First-principles data

- C12H24Cl2CuMn2N4O8 (P-1): r2SCAN+rVV10 elastic tensor component C11 32.1 GPa, elastic tensor component C12 16.7 GPa, elastic tensor component C13 15.6 GPa, elastic tensor component C22 28.7 GPa, elastic tensor component C23 10.3 GPa, elastic tensor component C33 32.9 GPa